DFT results

| Formula | Symmetry | Case | Theory | Volume [Å³/atom] |
|---|---|---|---|---|
| Si3Sb4 | P-43m | - | SCAN | 27.6 |
| Zr3PO | R-3 | R-3 order with 25% unlike pairs | SevenNet-l3i5 (machine-learned potential) | 17.5 |